## tetragonal RuRh4 in I4/m
SevenNet-0 (machine-learned potential) results
compression modulus: 244 GPa